DFT results

DFT-PBE predicts that Nb<sub>2</sub>Hf<sub>2</sub>C<sub>3</sub> (space group I4/mmm, #139) (on the lattice of Nb2W2C3) has an average DOS within approximately ±0.2 eV of the Fermi level of 0.575 states/eV per atom.
DFT-PBE predicts that delta-TiH<sub>2</sub> (space group Fm-3m, #225) has an average DOS within approximately ±0.2 eV of the Fermi level of 0.585 states/eV per atom and an average band velocity magnitude at E<sub>F</sub> of 1.891 10⁵ m/s.
DFT-PBE gives AgAuSn<sub>2</sub> (space group P-3m1, #164) an average DOS within approximately ±0.2 eV of the Fermi level of 0.377 states/eV per atom and an average band velocity magnitude at E<sub>F</sub> of 10.24 10⁵ m/s.
revPBE gives ZrNbN<sub>2</sub> (space group P-6m2, #187) an average DOS within approximately ±0.2 eV of the Fermi level of 0.400 states/eV per atom and an average band velocity magnitude at E<sub>F</sub> of 4.109 10⁵ m/s.
DFT-PBE predicts that rock-salt CdTe (space group Fm-3m, #225) has an average DOS within approximately ±0.2 eV of the Fermi level of 0.450 states/eV per atom, an average band velocity magnitude at E<sub>F</sub> of 5.522 10⁵ m/s and a ΔE relative to the ZB phase of 175.3 meV/atom.
DFT-PBE gives ε-ZrH2 (space group I4/mmm) an average DOS within approximately ±0.2 eV of the Fermi level of 0.195 states/eV per atom and an average band velocity magnitude at E<sub>F</sub> of 4.743 10⁵ m/s.
DFT-PBEsol predicts that YAuGe (space group P6<sub>3</sub>mc, #186) (remark: doubtful) has an average DOS within approximately ±0.2 eV of the Fermi level of 0.148 states/eV per atom.
DFT-PBE gives SrCd (space group Pm-3m) an average DOS within approximately ±0.2 eV of the Fermi level of 0.750 states/eV per atom, an average band velocity magnitude at E<sub>F</sub> of 5.533 10⁵ m/s, a G<sub>H</sub> of 15.91 GPa, a polycrystalline Young's modulus (Hill) of 39.32 GPa, an elastic stiffness coefficient c<sub>11</sub> of 39.99 GPa and an elastic stiffness coefficient c<sub>12</sub> of 17.25 GPa.
DFT (LDA) gives SnSb (space group I4mm, #107) an average DOS within approximately ±0.2 eV of the Fermi level of 0.316 states/eV per atom and an average band velocity magnitude at E<sub>F</sub> of 13.06 10⁵ m/s.
DFT (r2SCAN) gives hcp Mg (space group P6<sub>3</sub>/mmc, #194) an average DOS within approximately ±0.2 eV of the Fermi level of 0.335 states/eV per atom.
DFT-PBE predicts that ZrWC (space group P3m1, #156) has an average DOS within approximately ±0.2 eV of the Fermi level of 0.500 states/eV per atom, an average band velocity magnitude at E<sub>F</sub> of 2.109 10⁵ m/s, an orientationally averaged unscreened plasma frequency of 1.500 eV, an intraband plasma energy for polarisation parallel to the basal plane of 1.488 eV, a Drude plasma energy ħω_p along the c axis of 1.525 eV and a product of resistivity and electron mean free path, averaged over directions of 49.42 10⁻¹⁶ Ω m².
SCAN predicts that A15 V<sub>3</sub>Si (space group Pm-3n, #223) has an average DOS within approximately ±0.2 eV of the Fermi level of 1.417 states/eV per atom.
DFT-PBEsol predicts that tetragonal LaC<sub>2</sub> has an average DOS within approximately ±0.2 eV of the Fermi level of 0.335 states/eV per atom, an average band velocity magnitude at E<sub>F</sub> of 7.360 10⁵ m/s, an orientationally averaged unscreened plasma frequency of 5.810 eV, an intraband plasma energy for polarisation parallel to the basal plane of 5.370 eV, a Drude plasma energy ħω_p along the c axis of 6.603 eV and a product of resistivity and electron mean free path, averaged over directions of 12.12 10⁻¹⁶ Ω m².
DFT-PBE predicts that TaNbMo2 (space group Fm-3m) has an average DOS within approximately ±0.2 eV of the Fermi level of 0.613 states/eV per atom and an average band velocity magnitude at E<sub>F</sub> of 7.646 10⁵ m/s.
rev-vdW-DF2 predicts that cubic ReO<sub>3</sub> (space group Pm-3m, #221) (at 5 GPa) (remark: doubtful) has an average DOS within approximately ±0.2 eV of the Fermi level of 0.225 states/eV per atom.
DFT-PBE predicts that fluorite-type LaH<sub>2</sub> (space group Fm-3m, #225) (-0.5% biaxial strain in the (001) plane) has an average DOS within approximately ±0.2 eV of the Fermi level of 0.322 states/eV per atom, an average band velocity magnitude at E<sub>F</sub> of 5.033 10⁵ m/s, an elastic strain energy of 0.206 meV/atom and a ⟨σ<sub>∥</sub>⟩ (tension positive) of -0.432 GPa.
DFT (LDA) gives Ge-I (at 1 GPa) an average DOS within approximately ±0.2 eV of the Fermi level of 0.020 states/eV per atom.
DFT (LDA) predicts that Ni<sub>3</sub>Si (space group Pm-3m, #221) (-2.4% uniaxial strain along [110]) (remark: doubtful) has an average DOS within approximately ±0.2 eV of the Fermi level of 0.430 states/eV per atom.
revPBE predicts that Ta<sub>3</sub>HfC<sub>4</sub> (space group P4/mmm, #123) (on the lattice of Ta3TiC4) has an average DOS within approximately ±0.2 eV of the Fermi level of 0.296 states/eV per atom.
WC gives KTaSe3 (space group Pm-3m) an average DOS within approximately ±0.2 eV of the Fermi level of 0.425 states/eV per atom.
DFT-PBEsol gives Hf<sub>2</sub>Ge (space group I4/mcm, #140) (-1.2% biaxial strain in the (001) plane) (remark: doubtful: the k-mesh, or the interpolation on it, may be too coarse) an average DOS within approximately ±0.2 eV of the Fermi level of 0.422 states/eV per atom.
DFT-PBEsol gives Zr2TaC3 (space group P-3m1) an average DOS within approximately ±0.2 eV of the Fermi level of 0.252 states/eV per atom, an orientationally averaged unscreened plasma frequency of 5.099 eV, an intraband plasma energy for polarisation parallel to the basal plane of 5.028 eV, a Drude plasma energy ħω_p along the c axis of 5.238 eV, a product of resistivity and electron mean free path, averaged over directions of 13.00 10⁻¹⁶ Ω m² and a ρ<sub>0λ</sub> within the basal plane of 13.30 10⁻¹⁶ Ω m².
RPBE gives NiAs-type RhTe an average DOS within approximately ±0.2 eV of the Fermi level of 0.707 states/eV per atom.
DFT-PBEsol gives C15 ZrMo<sub>2</sub> (space group Fd-3m, #227) (at 5 GPa) an average DOS within approximately ±0.2 eV of the Fermi level of 0.534 states/eV per atom, an orientationally averaged unscreened plasma frequency of 5.238 eV and a product of resistivity and electron mean free path, averaged over directions of 11.13 10⁻¹⁶ Ω m².
DFT (LDA) gives Heusler TiPd2Sn (space group Fm-3m) an average DOS within approximately ±0.2 eV of the Fermi level of 0.617 states/eV per atom and an average band velocity magnitude at E<sub>F</sub> of 3.399 10⁵ m/s.
AM05 gives 9R Li an average DOS within approximately ±0.2 eV of the Fermi level of 0.502 states/eV per atom and an average band velocity magnitude at E<sub>F</sub> of 7.718 10⁵ m/s.
DFT (LDA) predicts that L10 AuCu has an average DOS within approximately ±0.2 eV of the Fermi level of 0.294 states/eV per atom and an average band velocity magnitude at E<sub>F</sub> of 9.537 10⁵ m/s.
DFT-PBE predicts that HfN (space group P63/mmc) has an average DOS within approximately ±0.2 eV of the Fermi level of 0.262 states/eV per atom.
DFT (r2SCAN) gives W<sub>2</sub>Mo (space group I4/mmm, #139) an average DOS within approximately ±0.2 eV of the Fermi level of 0.459 states/eV per atom, an average band velocity magnitude at E<sub>F</sub> of 7.826 10⁵ m/s, an orientationally averaged unscreened plasma frequency of 7.671 eV, an intraband plasma energy for polarisation parallel to the basal plane of 7.691 eV, a Drude plasma energy ħω_p along the c axis of 7.630 eV and a product of resistivity and electron mean free path, averaged over directions of 7.998 10⁻¹⁶ Ω m².
DFT (r2SCAN) predicts that B1 YSe (+1% biaxial strain in the (001) plane) has an average DOS within approximately ±0.2 eV of the Fermi level of 0.498 states/eV per atom, an average band velocity magnitude at E<sub>F</sub> of 8.426 10⁵ m/s, an orientationally averaged unscreened plasma frequency of 6.371 eV, an intraband plasma energy for polarisation parallel to the basal plane of 6.339 eV, a Drude plasma energy ħω_p along the c axis of 6.436 eV and a product of resistivity and electron mean free path, averaged over directions of 10.86 10⁻¹⁶ Ω m².
DFT (r2SCAN) predicts that Hf2ZrCN2 (space group P3m1) has an average DOS within approximately ±0.2 eV of the Fermi level of 0.259 states/eV per atom, a G<sub>H</sub> of 180.1 GPa, a polycrystalline Young's modulus (Hill) of 437.5 GPa, an elastic stiffness coefficient c<sub>11</sub> of 493.1 GPa, an elastic stiffness coefficient c<sub>12</sub> of 130.7 GPa and an elastic stiffness coefficient c<sub>13</sub> of 148.6 GPa.
DFT (r2SCAN) gives alpha-Hf (+1.5% shear strain between [0001] and [11-20]) an average DOS within approximately ±0.2 eV of the Fermi level of 0.673 states/eV per atom, an orientationally averaged unscreened plasma frequency of 4.269 eV, a product of resistivity and electron mean free path, averaged over directions of 14.09 10⁻¹⁶ Ω m², an elastic strain energy of 0.928 meV/atom and a shear stress component of 0.903 GPa.